Calculated properties

[PBEsol] monoclinic InGa2Al3P6 [Cm], on the lattice of InGa2Al3As6: average electron effective mass = 0.11 m_e
[PBEsol] rhombohedral Mg2AsCl [R3m], +1.5% biaxial strain in the (0001) plane: energy relative to the unstrained structure = 2.884 meV atom⁻¹, average in-plane stress (σxx + σyy)/2 (tensile > 0) = 1.174 GPa